scalar-relativistic LDA gives an isolated Sc⁰–Cr⁰ atom pair (collision treated classically, repulsive wall only, lowest state found, as a function of relative translational energy) (remark: not checked against measurements) a σMT(E = 100 eV) of 2.93 Å², a σMT(E = 300 eV) of 1.79 Å², a σMT(E = 1000 eV) of 0.969 Å² and a σMT(E = 3000 eV) of 0.465 Å².
scalar-relativistic LDA predicts that an isolated F⁰–Fe⁰ atom pair (collision treated classically, repulsive wall only, lowest state found, as a function of relative translational energy) (remark: not checked against measurements) has a σMT(E = 100 eV) of 2.14 Å², a σMT(E = 300 eV) of 1.23 Å², a σMT(E = 1000 eV) of 0.617 Å² and a σMT(E = 3000 eV) of 0.276 Å².
scalar-relativistic ωB97M-V gives an isolated Rh⁰–Hf⁰ atom pair (collision treated classically, repulsive wall only, lowest state found, as a function of relative translational energy) (remark: not checked against measurements) a σMT(E = 100 eV) of 4.67 Å², a σMT(E = 300 eV) of 3.18 Å², a σMT(E = 1000 eV) of 1.91 Å² and a σMT(E = 3000 eV) of 1.08 Å².
scalar-relativistic r²SCAN gives an isolated Co⁰–In⁰ atom pair (collision treated classically, repulsive wall only, lowest state found, as a function of relative translational energy) (remark: not checked against measurements) a σMT(E = 100 eV) of 4.34 Å², a σMT(E = 300 eV) of 2.71 Å², a σMT(E = 1000 eV) of 1.45 Å² and a σMT(E = 3000 eV) of 0.781 Å².